Relaxed structures from a DFT study of H2O adsorbed on Ir(211) precovered with 1.8 CH2CHCH2 per nm²

They can include metastable forms and reference structures, such as a clean host or a free molecule. Learned potentials proposed many of the starting structures, and made any amorphous part.

A slab (C6H12Ir72O), relaxed in rev-vdW-DF2 with the first 36 atoms held:
91
Lattice="10.5678 0 0 -2.1136 10.3543 0 0 0 25" pbc="T T F"
Ir 9.511 0.863 6
Ir 7.397 2.589 6
Ir 5.284 4.314 6
Ir 3.17 6.04 6
Ir 1.057 7.766 6
Ir -1.057 9.492 6
Ir 3.523 0 6.788
Ir 1.409 1.726 6.788
Ir -0.705 3.451 6.788
Ir 7.75 5.177 6.788
Ir 5.636 6.903 6.788
Ir 3.523 8.629 6.788
Ir 5.988 0.863 7.575
Ir 3.875 2.589 7.575
Ir 1.761 4.314 7.575
Ir -0.352 6.04 7.575
Ir 8.102 7.766 7.575
Ir 5.988 9.492 7.575
Ir 0 0 8.363
Ir 8.454 1.726 8.363
Ir 6.341 3.451 8.363
Ir 4.227 5.177 8.363
Ir 2.114 6.903 8.363
Ir 0 8.629 8.363
Ir 2.466 0.863 9.151
Ir 0.352 2.589 9.151
Ir 8.806 4.314 9.151
Ir 6.693 6.04 9.151
Ir 4.579 7.766 9.151
Ir 2.466 9.492 9.151
Ir 7.045 0 9.938
Ir 4.932 1.726 9.938
Ir 2.818 3.451 9.938
Ir 0.705 5.177 9.938
Ir -1.409 6.903 9.938
Ir 7.045 8.629 9.938
Ir 9.493 0.844 10.719
Ir 7.377 2.571 10.713
Ir 5.271 4.291 10.713
Ir 3.156 6.019 10.719
Ir 1.039 7.742 10.706
Ir -1.076 9.469 10.706
Ir 7.735 5.159 11.45
Ir 1.391 1.703 11.459
Ir 9.847 3.431 11.461
Ir 5.62 6.883 11.461
Ir 3.504 8.607 11.459
Ir 1.393 10.335 11.458
Ir 6.015 0.86 12.279
Ir 3.867 2.614 12.279
Ir 1.774 4.323 12.279
Ir -0.331 6.044 12.294
Ir 8.103 7.788 12.294
Ir 5.994 9.506 12.279
Ir 0.005 0.008 13.137
Ir 8.454 1.74 13.121
Ir 6.354 3.468 13.145
Ir 4.242 5.18 13.12
Ir 2.12 6.91 13.136
Ir 0.017 8.649 13.07
Ir 2.455 0.851 13.781
Ir 0.338 2.567 13.767
Ir 8.791 4.316 13.777
Ir 6.698 6.026 13.777
Ir 4.561 7.747 13.767
Ir 2.456 9.479 13.781
Ir 4.876 1.658 14.486
Ir 0.638 5.108 14.547
Ir 9.114 6.848 14.549
Ir 6.988 8.551 14.546
Ir 2.807 3.372 14.569
Ir 4.856 10.329 14.571
H 0.486 8.054 15.88
H -0.734 8.981 15.93
O -0.443 8.082 16.208
H 8.244 1.494 16.412
H 4.032 4.937 16.406
C 7.502 0.692 16.495
C 3.395 4.049 16.491
C 1.318 5.544 16.491
H 2.007 6.402 16.487
C 7.269 9.309 16.491
H 7.968 10.158 16.49
C 1.976 4.249 16.61
C 5.868 9.696 16.612
H 1.382 3.435 17.033
H 5.189 8.95 17.035
H 6.612 0.958 17.073
H 3.834 3.233 17.072
H 0.451 5.691 17.145
H 7.585 8.49 17.148

A slab (C6H12Ir72O), relaxed in rev-vdW-DF2 with the first 36 atoms held:
91
Lattice="10.5678 0 0 -2.1136 10.3543 0 0 0 25" pbc="T T F"
Ir 9.511 0.863 6
Ir 7.397 2.589 6
Ir 5.284 4.314 6
Ir 3.17 6.04 6
Ir 1.057 7.766 6
Ir -1.057 9.492 6
Ir 3.523 0 6.788
Ir 1.409 1.726 6.788
Ir -0.705 3.451 6.788
Ir 7.75 5.177 6.788
Ir 5.636 6.903 6.788
Ir 3.523 8.629 6.788
Ir 5.988 0.863 7.575
Ir 3.875 2.589 7.575
Ir 1.761 4.314 7.575
Ir -0.352 6.04 7.575
Ir 8.102 7.766 7.575
Ir 5.988 9.492 7.575
Ir 0 0 8.363
Ir 8.454 1.726 8.363
Ir 6.341 3.451 8.363
Ir 4.227 5.177 8.363
Ir 2.114 6.903 8.363
Ir 0 8.629 8.363
Ir 2.466 0.863 9.151
Ir 0.352 2.589 9.151
Ir 8.806 4.314 9.151
Ir 6.693 6.04 9.151
Ir 4.579 7.766 9.151
Ir 2.466 9.492 9.151
Ir 7.045 0 9.938
Ir 4.932 1.726 9.938
Ir 2.818 3.451 9.938
Ir 0.705 5.177 9.938
Ir -1.409 6.903 9.938
Ir 7.045 8.629 9.938
Ir 9.494 0.843 10.719
Ir 7.376 2.573 10.716
Ir 5.272 4.292 10.716
Ir 3.153 6.022 10.718
Ir 1.035 7.747 10.715
Ir -1.071 9.468 10.712
Ir 1.389 1.703 11.456
Ir 9.849 3.433 11.454
Ir 7.734 5.162 11.46
Ir 5.621 6.887 11.455
Ir 3.502 8.61 11.459
Ir 1.397 10.338 11.457
Ir 6.015 0.853 12.282
Ir 3.871 2.613 12.288
Ir 1.771 4.329 12.276
Ir -0.339 6.041 12.308
Ir 8.115 7.778 12.289
Ir 6 9.505 12.275
Ir 8.46 1.737 13.123
Ir 4.237 5.191 13.122
Ir 2.118 6.915 13.126
Ir 0.004 8.645 13.136
Ir -2.108 10.353 13.128
Ir 6.354 3.464 13.15
Ir 2.448 0.847 13.775
Ir 0.34 2.57 13.767
Ir 8.794 4.285 13.779
Ir 6.671 6.033 13.775
Ir 4.559 7.764 13.772
Ir 2.441 9.474 13.77
Ir 4.864 1.652 14.488
Ir 9.111 6.849 14.522
Ir 6.968 8.554 14.549
Ir 2.801 3.372 14.558
Ir 0.647 5.126 14.552
Ir 4.878 10.346 14.577
H 8.91 1.027 16.241
H 2.071 6.568 16.324
C 8.367 0.089 16.397
H 4.019 4.963 16.361
C 1.356 5.743 16.437
C 3.334 4.112 16.461
C 7.078 9.237 16.54
C 1.927 4.419 16.594
H 8.556 5.432 16.603
C 6.974 0.162 16.714
O 8.68 6.397 16.733
H 7.771 6.765 16.75
H 8.128 9.438 16.791
H 6.572 1.129 17.028
H 3.716 3.302 17.089
H 1.295 3.656 17.057
H 0.512 5.989 17.088
H 6.626 8.495 17.219
H 4.376 9.65 17.178

A slab (C6H12Ir72O), relaxed in rev-vdW-DF2 with the first 36 atoms held:
91
Lattice="10.5678 0 0 -2.1136 10.3543 0 0 0 25" pbc="T T F"
Ir 9.511 0.863 6
Ir 7.397 2.589 6
Ir 5.284 4.314 6
Ir 3.17 6.04 6
Ir 1.057 7.766 6
Ir -1.057 9.492 6
Ir 3.523 0 6.788
Ir 1.409 1.726 6.788
Ir -0.705 3.451 6.788
Ir 7.75 5.177 6.788
Ir 5.636 6.903 6.788
Ir 3.523 8.629 6.788
Ir 5.988 0.863 7.575
Ir 3.875 2.589 7.575
Ir 1.761 4.314 7.575
Ir -0.352 6.04 7.575
Ir 8.102 7.766 7.575
Ir 5.988 9.492 7.575
Ir 0 0 8.363
Ir 8.454 1.726 8.363
Ir 6.341 3.451 8.363
Ir 4.227 5.177 8.363
Ir 2.114 6.903 8.363
Ir 0 8.629 8.363
Ir 2.466 0.863 9.151
Ir 0.352 2.589 9.151
Ir 8.806 4.314 9.151
Ir 6.693 6.04 9.151
Ir 4.579 7.766 9.151
Ir 2.466 9.492 9.151
Ir 7.045 0 9.938
Ir 4.932 1.726 9.938
Ir 2.818 3.451 9.938
Ir 0.705 5.177 9.938
Ir -1.409 6.903 9.938
Ir 7.045 8.629 9.938
Ir 9.493 0.845 10.719
Ir 7.378 2.571 10.714
Ir 5.272 4.294 10.711
Ir 3.154 6.02 10.72
Ir 1.038 7.741 10.711
Ir -1.076 9.469 10.708
Ir 1.392 1.706 11.458
Ir 9.845 3.434 11.463
Ir 7.738 5.159 11.453
Ir 5.618 6.881 11.459
Ir 3.507 8.609 11.458
Ir 1.391 10.332 11.46
Ir 6.013 0.857 12.28
Ir 3.889 2.607 12.26
Ir 1.768 4.327 12.275
Ir -0.329 6.031 12.302
Ir 8.109 7.784 12.3
Ir 5.997 9.505 12.28
Ir 0.006 0.012 13.133
Ir 8.457 1.742 13.126
Ir 6.345 3.465 13.146
Ir 4.235 5.174 13.125
Ir 2.124 6.91 13.139
Ir 0.018 8.645 13.074
Ir 2.458 0.86 13.781
Ir 0.34 2.572 13.772
Ir 8.78 4.309 13.775
Ir 6.694 6.026 13.777
Ir 4.56 7.746 13.766
Ir 2.456 9.475 13.783
Ir 4.869 1.66 14.49
Ir 2.762 3.359 14.54
Ir 9.105 6.853 14.546
Ir 6.989 8.553 14.549
Ir 0.665 5.132 14.582
Ir 4.855 10.331 14.57
H 0.448 8.207 15.755
H -0.86 8.944 16.092
O -0.421 8.074 16.212
H 8.243 1.487 16.418
H 2.375 6.182 16.433
C 7.495 0.689 16.497
C 2.927 4.067 16.506
C 1.958 5.17 16.462
C 7.252 9.294 16.502
H 7.956 10.142 16.518
C 5.852 9.691 16.613
H 3.962 4.381 16.694
C 0.563 5.016 16.728
H 5.167 8.947 17.029
H 6.603 0.96 17.069
H 0.199 4.036 17.055
H 0.014 5.867 17.137
H 2.628 3.227 17.151
H 7.551 8.471 17.163

A slab (C6H12Ir72O), relaxed in rev-vdW-DF2 with the first 36 atoms held:
91
Lattice="10.5678 0 0 -2.1136 10.3543 0 0 0 25" pbc="T T F"
Ir 9.511 0.863 6
Ir 7.397 2.589 6
Ir 5.284 4.314 6
Ir 3.17 6.04 6
Ir 1.057 7.766 6
Ir -1.057 9.492 6
Ir 3.523 0 6.788
Ir 1.409 1.726 6.788
Ir -0.705 3.451 6.788
Ir 7.75 5.177 6.788
Ir 5.636 6.903 6.788
Ir 3.523 8.629 6.788
Ir 5.988 0.863 7.575
Ir 3.875 2.589 7.575
Ir 1.761 4.314 7.575
Ir -0.352 6.04 7.575
Ir 8.102 7.766 7.575
Ir 5.988 9.492 7.575
Ir 0 0 8.363
Ir 8.454 1.726 8.363
Ir 6.341 3.451 8.363
Ir 4.227 5.177 8.363
Ir 2.114 6.903 8.363
Ir 0 8.629 8.363
Ir 2.466 0.863 9.151
Ir 0.352 2.589 9.151
Ir 8.806 4.314 9.151
Ir 6.693 6.04 9.151
Ir 4.579 7.766 9.151
Ir 2.466 9.492 9.151
Ir 7.045 0 9.938
Ir 4.932 1.726 9.938
Ir 2.818 3.451 9.938
Ir 0.705 5.177 9.938
Ir -1.409 6.903 9.938
Ir 7.045 8.629 9.938
Ir 9.498 0.839 10.713
Ir 7.38 2.568 10.719
Ir 5.262 4.297 10.713
Ir 3.157 6.016 10.713
Ir 1.04 7.745 10.72
Ir -1.077 9.474 10.712
Ir 1.395 1.708 11.454
Ir 9.845 3.428 11.458
Ir 7.73 5.155 11.458
Ir 5.622 6.886 11.454
Ir 3.504 8.605 11.458
Ir 1.39 10.332 11.457
Ir 5.997 0.875 12.279
Ir 3.901 2.585 12.283
Ir 1.753 4.34 12.283
Ir -0.344 6.052 12.279
Ir 8.128 7.763 12.283
Ir 5.981 9.517 12.283
Ir 0.008 0.011 13.14
Ir 8.461 1.73 13.124
Ir 6.342 3.46 13.122
Ir 4.238 5.191 13.142
Ir 2.12 6.906 13.123
Ir 0.002 8.638 13.123
Ir 2.452 0.847 13.776
Ir 0.34 2.572 13.777
Ir 8.793 4.301 13.767
Ir 6.677 6.024 13.777
Ir 4.568 7.747 13.777
Ir 2.455 9.477 13.767
Ir 2.76 3.381 14.493
Ir 6.987 8.559 14.49
Ir 4.856 1.689 14.558
Ir 0.675 5.093 14.555
Ir 9.081 6.865 14.559
Ir 4.902 10.269 14.557
H -0.035 0.245 15.99
H 8.162 1.497 16.42
H 6.23 3.151 16.366
H 1.81 6.707 16.393
H -0.142 8.335 16.385
C 7.454 0.662 16.48
H 1.018 1.228 16.47
C 5.508 2.331 16.46
C 1.121 5.856 16.468
C -0.847 7.499 16.47
C 6.049 0.996 16.597
C -0.288 6.172 16.597
O 0.306 0.656 16.813
H 5.394 0.238 17.036
H -0.928 5.402 17.036
H 4.645 2.571 17.088
H 1.489 5.048 17.109
H 8.853 7.727 17.097
H 5.694 10.201 17.119

A slab (C6H12Ir72O), relaxed in rev-vdW-DF2 with the first 36 atoms held:
91
Lattice="10.5678 0 0 -2.1136 10.3543 0 0 0 25" pbc="T T F"
Ir 9.511 0.863 6
Ir 7.397 2.589 6
Ir 5.284 4.314 6
Ir 3.17 6.04 6
Ir 1.057 7.766 6
Ir -1.057 9.492 6
Ir 3.523 0 6.788
Ir 1.409 1.726 6.788
Ir -0.705 3.451 6.788
Ir 7.75 5.177 6.788
Ir 5.636 6.903 6.788
Ir 3.523 8.629 6.788
Ir 5.988 0.863 7.575
Ir 3.875 2.589 7.575
Ir 1.761 4.314 7.575
Ir -0.352 6.04 7.575
Ir 8.102 7.766 7.575
Ir 5.988 9.492 7.575
Ir 0 0 8.363
Ir 8.454 1.726 8.363
Ir 6.341 3.451 8.363
Ir 4.227 5.177 8.363
Ir 2.114 6.903 8.363
Ir 0 8.629 8.363
Ir 2.466 0.863 9.151
Ir 0.352 2.589 9.151
Ir 8.806 4.314 9.151
Ir 6.693 6.04 9.151
Ir 4.579 7.766 9.151
Ir 2.466 9.492 9.151
Ir 7.045 0 9.938
Ir 4.932 1.726 9.938
Ir 2.818 3.451 9.938
Ir 0.705 5.177 9.938
Ir -1.409 6.903 9.938
Ir 7.045 8.629 9.938
Ir 9.497 0.843 10.716
Ir 7.38 2.568 10.718
Ir 5.266 4.291 10.716
Ir 3.153 6.018 10.716
Ir 1.037 7.744 10.707
Ir -1.078 9.476 10.705
Ir 1.393 1.71 11.459
Ir 9.848 3.431 11.461
Ir 7.728 5.155 11.455
Ir 5.619 6.884 11.459
Ir 3.503 8.607 11.458
Ir 1.391 10.335 11.46
Ir 6.004 0.872 12.278
Ir 3.885 2.613 12.316
Ir 1.77 4.327 12.281
Ir -0.333 6.038 12.293
Ir 8.114 7.774 12.263
Ir 5.974 9.517 12.269
Ir 8.463 1.738 13.119
Ir 6.353 3.455 13.134
Ir 4.24 5.19 13.117
Ir 2.121 6.913 13.126
Ir 0.008 8.642 13.08
Ir 0.007 0.006 13.158
Ir 2.451 0.847 13.786
Ir 0.335 2.568 13.77
Ir 8.795 4.326 13.779
Ir 6.69 6.031 13.774
Ir 4.562 7.757 13.774
Ir 2.448 9.47 13.772
Ir 4.871 1.628 14.549
Ir 9.095 6.869 14.544
Ir 6.984 8.546 14.479
Ir 2.777 3.383 14.558
Ir 0.632 5.142 14.562
Ir 4.934 10.29 14.577
H 0.072 8.617 15.768
H -1.39 8.92 16.167
O -0.699 8.222 16.252
H 8.292 1.537 16.384
H 3.852 5.053 16.375
H 1.921 6.648 16.399
C 7.757 0.588 16.488
C 5.519 1.824 16.541
C 3.176 4.192 16.457
C 1.209 5.817 16.478
C 6.337 0.613 16.639
H 6.075 2.768 16.639
C 1.767 4.497 16.605
H 1.135 3.724 17.049
H 6.202 10.152 16.997
H 3.554 3.407 17.117
H 0.323 6.04 17.078
H 3.734 10.082 17.057
H 4.629 1.796 17.181
